HSE06+SOC gives electrons in ZnTaO3 (P-1) a peak τ-scaled power factor σS²/τ at room temperature of 12 ×10¹⁰ W/(m K² s), a peak τ-scaled power factor σS²/τ at 600 K of 31 ×10¹⁰ W/(m K² s) and a peak τ-scaled power factor σS²/τ at 900 K of 51 ×10¹⁰ W/(m K² s).
DFT (r2SCAN) predicts that Ba2CaWO6 (C2/m) has a dω/dP of the highest-frequency phonon of 6.4 cm-1/GPa, a mode Grüneisen parameter γ(ω_max) of 0.95, a minimum mode Grüneisen parameter for frequencies at or above 50 cm-1 of 0.17 and an incompressibility of 124 GPa.
HSE06+SOC gives electrons in CaZnSbF (P4/nmm, No. 129) a peak τ-scaled power factor σS²/τ at room temperature of 4.9 ×10¹⁰ W/(m K² s), a peak τ-scaled power factor σS²/τ at 600 K of 12 ×10¹⁰ W/(m K² s) and a peak τ-scaled power factor σS²/τ at 900 K of 33 ×10¹⁰ W/(m K² s).
DFT (r2SCAN) gives CaMgP₂O₇ (calcium magnesium pyrophosphate) (P1̄, No. 2) a u_rms(P) along a at 298 K of 0.067 angstrom, a b-axis RMS displacement of P at 298 K of 0.066 angstrom, an rms vibrational amplitude of phosphorus in the c direction at 298 K of 0.072 angstrom, a u_rms(O) along a at 298 K of 0.090 angstrom, a b-axis RMS displacement of O at 298 K of 0.088 angstrom and an rms vibrational amplitude of oxygen in the c direction at 298 K of 0.096 angstrom.
r2SCAN and HSE06 gives PdHfF₆ (Fm3̄m, No. 225) (remark: has imaginary modes) an ε_∞ of 2.16, a refr. index of 1.47, a linear birefringence of 0.000, a reflectance in the transparent region below the gap of 0.036, an electronic polarizability of 9.62 Å³ per formula unit and an ω_LO,max of 622 cm^-1.
DFT (r2SCAN) gives Al₂O₃ (alumina) (Pbca, No. 61) (T = 600 K) a force from third-order IFCs as % of that from second-order IFCs at classical thermal displacements of 14, a percentage contribution of four-phonon processes to the scattering of heat-carrying phonons of 6 and a tunnelling contribution as a percentage of thermal conductivity of 20.
HSE06+SOC predicts that HfSe3 (P21/m) has an intrinsic conductivity per unit relaxation time (σ/τ) at T = 600 K of 0.0059 ×10¹⁸ per Ω m s and an intrinsic conductivity per unit relaxation time (σ/τ) at T = 900 K of 0.14 ×10¹⁸ per Ω m s.
r2SCAN+SOC gives holes in ThSiS (I4/mmm, No. 139) (remark: The undoped crystal's own electrons and holes change the coefficient by 10 μV/K or more up to 10²¹ per cm³ at 300 K, up to 10²¹ at 600 K and up to 10²¹ at 900 K, and the second set's often at heavier doping and lower temperature too. Those values hang on the overlap, and on giving electrons and holes the same relaxation time. r2SCAN can close a real gap. HSE06 gives these bands no gap) a Seebeck coefficient (1e+18 cm⁻³ doping, 900 K) of 47 uV/K, a Seebeck coefficient (1e+19 cm⁻³ doping, 900 K) of 47 uV/K, a Seebeck coefficient (1e+20 cm⁻³ doping, 900 K) of 49 uV/K and a Seebeck coefficient (1e+21 cm⁻³ doping, 900 K) of 44 uV/K.
HSE06+SOC predicts that electrons in PtAs₂ (platinum diarsenide) (Pa3̄, No. 205) has a Seebeck coefficient (1e+18 cm⁻³ doping, 300 K) of -353 uV/K, a Seebeck coefficient (1e+19 cm⁻³ doping, 300 K) of -171 uV/K, a Seebeck coefficient (1e+20 cm⁻³ doping, 300 K) of -57 uV/K and a Seebeck coefficient (1e+21 cm⁻³ doping, 300 K) of -38 uV/K.
DFT (r2SCAN) predicts that AuGa (Pnma, No. 62) has a gold phonon band centre of 79 cm^-1 and a gallium phonon band centre of 141 cm^-1.
r2SCAN+rVV10 predicts that GaS (gallium(II) sulfide) (R3̄m, No. 166) (T = 600 K) has a force from third-order IFCs as % of that from second-order IFCs at classical thermal displacements of 23, a percentage contribution of four-phonon processes to the scattering of heat-carrying phonons of 18 and a tunnelling contribution as a percentage of thermal conductivity of 1.
HSE06+SOC predicts that holes in Mg₃Nb₂O₈ (Cmce, No. 64) (remark: The holes are so heavy that they may hop rather than move in bands, which the calculation assumes) has a peak τ-scaled power factor σS²/τ at room temperature of 11 ×10¹⁰ W/(m K² s), a peak τ-scaled power factor σS²/τ at 600 K of 16 ×10¹⁰ W/(m K² s) and a peak τ-scaled power factor σS²/τ at 900 K of 16 ×10¹⁰ W/(m K² s).